Simulation summary

At the r2SCAN level, β-gallium sesquiselenide (space group Cc) (element: Se) shows an average screening contribution to the Se 3d5/2 shift of 0.67 eV.